DFT results

TaPd (P4/mmm)
functional: LDA
DOS within ~0.2 eV of EF: 0.758 states/eV per atom
mean carrier speed at the Fermi energy: 5.336 10⁵ m/s

PdRh2 (I4/mmm), (100) face, d_slab = 6.7 Å
functional: PBEsol
DOS within ~0.2 eV of EF: 2.050 states/eV per atom

Mn5MoV4 (P4/mmm), (110) face, d_slab = 4.0 Å
functional: HSE06
remark: doubtful
DOS within ~0.2 eV of EF: 0.616 states/eV per atom

CuAg3 (R-3m)
functional: PBEsol
DOS within ~0.2 eV of EF: 0.271 states/eV per atom
mean carrier speed at the Fermi energy: 12.75 10⁵ m/s
VRH shear modulus G: 37.46 GPa
Hill-averaged Young's modulus: 102.3 GPa
elastic modulus C11: 188.3 GPa
elastic modulus C12: 100.9 GPa

AlNiP, thin (110)-oriented layer, roughly 12 angstroms thick, using the ordered phase's crystallographic axes
functional: SOGGA
DOS within ~0.2 eV of EF: 0.207 states/eV per atom

NiAs-type niobium monosulfide (P63/mmc), (10-10) face, d_slab = 16.9 Å
functional: LDA
DOS within ~0.2 eV of EF: 0.680 states/eV per atom

Pd8SbP2 (C2/m), (100) face, d_slab = 7.1 Å
functional: v2-sregTM
DOS within ~0.2 eV of EF: 0.530 states/eV per atom

W4Ta2Ti (C2/m), (001) face, d_slab = 14.2 Å
functional: optPBE-vdW
DOS within ~0.2 eV of EF: 0.778 states/eV per atom

ordered RuGe0.25Si0.75 (P4/mmm), (110) face, d_slab = 10.4 Å
functional: HSE06
DOS within ~0.2 eV of EF: 0.274 states/eV per atom

Ba2Pt3, (110) film, about 7 Å thick, with Pd for the outermost Pt
functional: r²SCAN
DOS within ~0.2 eV of EF: 0.439 states/eV per atom

BiYLa (P4/nmm), (100) face, d_slab = 11.5 Å
functional: BEEF-vdW
DOS within ~0.2 eV of EF: 1.418 states/eV per atom

Co2AgAl (P-6m2), (11-20) surface, 6.7 Å film
functional: r2SCAN+rVV10
DOS within ~0.2 eV of EF: 0.484 states/eV per atom
spin polarization near the Fermi level: -30.91 %
largest atomic spin magnetic moment: 1.946 Bohr magnetons

Ag2Pt3 (R-3m), (0001) face, d_slab = 11.7 Å
functional: r2SCAN+SOC
DOS within ~0.2 eV of EF: 0.508 states/eV per atom

YGeS (P4/nmm), (101) face, d_slab = 13.7 Å
functional: LDA
DOS within ~0.2 eV of EF: 0.184 states/eV per atom

In3PdIr2Mg3, thin (10-10)-oriented layer, around 13 Å in thickness, indices relative to the ordered structure's axes, outermost In exchanged for Hg
functional: LDA
DOS within ~0.2 eV of EF: 0.451 states/eV per atom

Cr3NAs (I4/mcm)
functional: r²SCAN
DOS within ~0.2 eV of EF: 0.668 states/eV per atom
spin polarization near the Fermi level: 19.04 %
largest atomic spin magnetic moment: 2.421 Bohr magnetons

W3MoCr2 (P4/mmm), (101) surface, 11.6 Å film
functional: BLYP
DOS within ~0.2 eV of EF: 0.939 states/eV per atom

InPt2Np2 (P4/mbm)
functional: PBEsol
remark: not the ground state
DOS within ~0.2 eV of EF: 3.164 states/eV per atom
spin polarization near the Fermi level: 81.54 %
largest atomic spin magnetic moment: 3.290 Bohr magnetons

BiSb3Te6 (Imm2), (100) face, d_slab = 8.7 Å
functional: AM05
remark: doubtful
DOS within ~0.2 eV of EF: 0.326 states/eV per atom

PdLaGeP (P4/nmm), (100) face, d_slab = 8.3 Å
functional: r²SCAN
DOS within ~0.2 eV of EF: 0.425 states/eV per atom

Ta2NbRu2Cu, (110) film, about 8 Å thick, with Co for the outermost Ru
functional: PBEsol
DOS within ~0.2 eV of EF: 0.911 states/eV per atom

BiIn3Te4 (I4/mmm)
functional: PBEsol
DOS within ~0.2 eV of EF: 0.545 states/eV per atom
VRH shear modulus G: 13.33 GPa
Hill-averaged Young's modulus: 36.43 GPa
elastic modulus C11: 83.62 GPa
elastic modulus C12: 34.14 GPa
elastic modulus C13: 27.08 GPa

CuSrGe (P-6m2)
functional: TM
DOS within ~0.2 eV of EF: 0.585 states/eV per atom
mean carrier speed at the Fermi energy: 5.026 10⁵ m/s

Ta4W3Mo4 (C2/m), (110) surface, 8.9 Å film
functional: SG4
DOS within ~0.2 eV of EF: 0.803 states/eV per atom

Y3La2 (R-3m)
functional: r2SCAN+SOC
DOS within ~0.2 eV of EF: 1.241 states/eV per atom

Zr4Sn2CN (P-3m1), (11-20) surface, 8.3 Å film
functional: HSE06
DOS within ~0.2 eV of EF: 0.364 states/eV per atom

Ba2Ag, (100) film, about 12 Å thick, with Cd for the outermost Ag
functional: HSE06
DOS within ~0.2 eV of EF: 0.976 states/eV per atom

Sc4Y (I4/mmm)
functional: r²SCAN
DOS within ~0.2 eV of EF: 1.918 states/eV per atom

In4Au3Sb2 (Immm)
functional: mBEEF
remark: doubtful
DOS within ~0.2 eV of EF: 0.270 states/eV per atom

CuAu2Sr (R-3m), (10-10) face, d_slab = 7.7 Å
functional: PBEsol+D3(BJ)
remark: doubtful
DOS within ~0.2 eV of EF: 0.308 states/eV per atom

In3Ir (Cmcm), (001) face, d_slab = 8.7 Å
functional: optB88-vdW
DOS within ~0.2 eV of EF: 0.491 states/eV per atom

IrCo7 (R-3m), (11-20) surface, 5.1 Å film
functional: r²SCAN
remark: doubtful: the cells may be in different spin or electronic states, so their differences needn't come from the stated change
DOS within ~0.2 eV of EF: 0.815 states/eV per atom
spin polarization near the Fermi level: -58.91 %
largest atomic spin magnetic moment: 2.096 Bohr magnetons